clean Mo(110), gain peak (mostly the antisymmetric C-H stretch of CH3 bonded to C; the lower in wavenumber of 2 such) in the infrared difference spectrum (after less before, reacting groups only, field normal to the surface, 20 cm-1 line width) of the step Ru(dmbd)(CO)3 → Ru(dmbd)(CO)2* + CO* (dmbd = 2,3-dimethylbutadiene), 1.1 nm² cell
functional: r²SCAN+rVV10
remark: not checked against measurements; the product may have lower forms
ΔIIR gained per cell (equal-height single line): 7.8 km/mol

amorphous ternary oxide containing indium and zinc in a mole ratio of 2 to 1, In atom (with a share of the trapped electrons; neighbours O at 2.11, 2.16, 2.23 and 2.54 Å; nearest metal In at 2.87 Å; 1.7 Å from the defect) at an O vacancy (charge 0; the missing O was bonded to 3 In; nearest metals In at 1.7 Å, In at 2.1 Å, In at 3.4 Å, In at 3.6 Å and In at 3.8 Å)
functional: r²SCAN
remark: not checked against measurements; a learned potential made the glass; it may ionize in a larger cell; with the core hole its sign may differ
initial-state chemical shift of the In 1s binding energy from its mean in the defect-free film: 0.20 eV
initial-state In 1s core-level binding energy shift relative to the same atom in the defect-free structure: 0.05 eV

bare r-TiO2(110) (rutile phase), Cl atom (in Cl3Ti; bonded to Ti) of the adsorbed product of the step TiCl4 → TiCl3* + Cl*, coverage 0.87 per nm²
functional: r²SCAN on r²SCAN+rVV10 geometries
remark: the product may have lower forms
ground-state Bader charge of Cl: -0.48 e
Bader atomic charge q(Cl) in the core-hole final state, hole charge counted: 0.13 e
screening electrons gained by the adsorbate with the core hole (Bader count, which overstates charge transfer): 0.36

single Ta adatom at a type-A step edge (square microfacet) of Ni(111)
functional: r²SCAN+rVV10
remark: this method missed its lab check on barriers; the adatom is metastable, as it's lower once it enters or rearranges the surface
energy barrier for adatom hops across the upper terrace: 0.038 eV
step-edge diffusion barrier (hopping along the step's foot): 0.370 eV
activation energy for hopping down over the step edge, starting at the upper edge: 1.214 eV
excess energy of the hop-down transition state over the terrace-hop transition state: 1.324 eV
exchange barrier for interlayer transport down the step, measured from the upper-edge site: 0.018 eV
ESB for descent by exchange (descent transition state relative to terrace transition state): 0.128 eV

hydroxylated (0001) slab of wurtzite ZnO (bridging OH: 5.6 nm⁻²), C atom (in C3H9Sn; bonded to 3 H and Sn; one of 3 alike) of the adsorbed product of the step O-H* + SnMe4 → O-SnMe3* + CH4, coverage 0.92 per nm²
functional: r²SCAN+rVV10
remark: the slab has an unscreened polarization field; the product may have lower forms
C–H bond length: 1.09 Å
C–Sn bond length: 2.15 Å
Δz above the uppermost heavy atom of the adsorbate-free surface: 2.8 Å

Ag interstitial in a-Si4O5N2, charge +1, Fermi level at mid-gap, mean over cells' lowest sites
functional: PBEsol on r²SCAN geometries
remark: not checked against measurements; a learned potential made the glass
solution energy referenced to bulk Ag: 1.92 eV
insertion energy relative to an isolated Ag atom: -1.17 eV

the first transition state in the aqueous cleavage of the Si-O bond of Si(OSiH3)(OH)2-OSiH3 (a cluster model of SiO2) by acid hydrolysis with H3O⁺, 2 further explicit waters, etchant at 1 mol/L, associative path; at this point: Si-O forms and H transfer
functional: ωB97M-V/SMD//B3LYP-D4
Wiberg bond order between the central Si and the leaving O: 0.51
IAO net charge q(Si) of the central atom: 1.89 e
leaving O atom charge (IAO): -0.92 e
Si-O Wiberg bond order (forming bond): 0.28

Au segregant at the Ta-terminated Cu(111)/WC-type TaN(0001) coincidence interface, substituting on the most compressed Cu site, one solute atom per 0.66 nm², matched at 4:3 surface cells, rotated by 30°, TaN strained by -0.6% and -0.6%
functional: r²SCAN
remark: not checked against measurements; an idealized interface, with no sites tried inside the TaN
energy change on moving the solute from a substitutional site in bulk Cu to the segregation site: -0.01 eV